La8Ni2Cr2O17 (C2, No. 5); PBE+U; ΔEf -3.22 eV/atom